Calculated properties

1. KMnBiCl6 in P312, trigonal, ferromagnetic (10-11) sheets with alternating magnetization: DFT (PBEsol) calculated band gap 2.4 eV
2. Sn2GeS6 in R-3, at 2 GPa: r2SCAN+rVV10 calculated band gap 1.3 eV
3. RbYbS2 in P6_3/mmc, hexagonal: DFT-LDA calculated band gap 0.0 eV
4. Na3NiO2 in P42/mnm, spins ferromagnetic: WC calculated band gap 0.0 eV
5. HgGaTe2 in I4/mcm, tetragonal: MS-PBEl calculated band gap 0.0 eV
6. Mg4SSe3 in Pmm2, orthorhombic: GW (G0W0@PBE) calculated band gap 4.2 eV
7. C6H4ClNO2 in P-1, triclinic, pressure: 1.5 GPa: rVV10 calculated band gap 3.1 eV
8. In2HfSiO7 in Cm, +1.6% uniaxial strain along [001], other dimensions held: GW (G0W0@HSE06) calculated band gap 5.2 eV
9. SrRuFeO6 in P-31c, trigonal, biaxially strained by -1.5% in the (0001) plane: M05 (remark: doubtful) calculated band gap 2.5 eV
10. CaYCo2Si in Imm2, on the lattice of CaYCo2Ga: HSE06 hybrid DFT calculated band gap 0.0 eV
11. Au2InGaTe4 in I-42m, tetragonal: SCAN+rVV10 calculated band gap 0.0 eV
12. hexagonal WC in P-6m2, hexagonal: HSE06 hybrid DFT calculated band gap 0.0 eV; vs expt.: band gap = 0 eV (a metal, no gap)
13. WRu8 in I4/mmm, +3% shear strain between [001] and [110]: DFT (PBEsol) calculated band gap 0.0 eV
14. ZrTiFe2Ir2Al2 in P-4m2: DFT-LDA (remark: doubtful: the gap is so narrow that the bands may be crossed or inverted) calculated band gap 0.1 eV
15. Ti2SnPtS8 in P2/m, +0.5% biaxial strain in the (001) plane: GFN1-xTB (tight binding) (remark: doubtful: it relaxed to a cell whose proportions differ from the given one's by over 8%) calculated band gap 0.0 eV
16. CaCrH6 in R-3: HSE06 hybrid DFT calculated band gap 0.0 eV
17. C4H20B4Cl2N2O6 in P-1, triclinic, +2.4% [010] uniaxial strain: rVV10 calculated band gap 3.8 eV
18. theta-Al2O3, +1.2% [100] uniaxial strain: DFT (PBEsol) calculated band gap 4.5 eV; vs expt.: unstrained Al2O3 (θ, C2/m): band gap = 7.4 eV
19. TaW5Nb in Fmm2, orthorhombic: r2SCAN meta-GGA calculated band gap 0.0 eV
20. NiPtO3 in R-3, rhombohedral: HSE06 hybrid DFT calculated band gap 3.5 eV
21. Pb2SnCdTe4 in R-3m, rhombohedral: HSE06 hybrid DFT calculated band gap 0.5 eV
22. LiRhS2 in R-3m, rhombohedral: HSE06 hybrid DFT calculated band gap 2.0 eV
23. L12 PdCu3 in Pm-3m, -1% uniaxial strain along [111]: WC calculated band gap 0.0 eV; vs expt.: unstrained PdCu3 (Fm-3m): band gap = 0 eV (a metal, no gap)
24. Li2MoS4 in Fd-3m, cubic: evGW0@r2SCAN calculated band gap 2.2 eV